DFT results

| compound | space group | system | functional | remark | result |
|---|---|---|---|---|---|
| Na4HgP2 | R-3m, #166 | (11-20) facet, 9.9 Å film | PBEsol | - | average distance from each atom to its closest neighbor 2.631 Å; slab thickness between the outermost nuclei 7.353 Å; closest atom–atom distance 2.381 Å |
| SrCuGaN | P4/nmm, #129 | (100) facet, 7.5 Å film | rev-vdW-DF2 | doubtful | near-Fermi-level density of states (DOS, window half-width ≈ 0.2 eV) 0.265 states/eV per atom |
| Fr3IrF6 | Fm-3m, #225 | neutral missing fluorine atom (v_{F}), 30-atom cell | r2SCAN | - | average nearest-neighbor outward relaxation at the defect site 0.146 Å; largest displacement magnitude among host-lattice atoms 0.595 Å |
| ScAlAs2S8 | P-4, #81 | - | PBEsol | - | volume per atom 24.4 Å^3/atom |
| Ag3In2GaSe6 | C2, #5 | zinc substitutional on indium (Zn_{In}) (site 1 of 3), 1 in 4 | HSE06 | doubtful: it includes the strain energy of another functional's geometry | substitution energy 0.96 eV |
| HfZrSn2Se8 | P-1, #2 | - | HSE06+D3(BJ) | - | mixing energy relative to HfSnSe4 and ZrSnSe4 in the P-1 structure 0.171 meV per atom |
| Y2Ni3 | Cmce, #64 | (110) facet, 4.4 Å film | r2SCAN | - | surface energy σ 1.60 J/m2 |
| Sc3Pt2Ga3 | P-62m, #189 | (10-10) facet, 6.1 Å film | PBEsol | - | surface energy σ 1.73 J/m2 |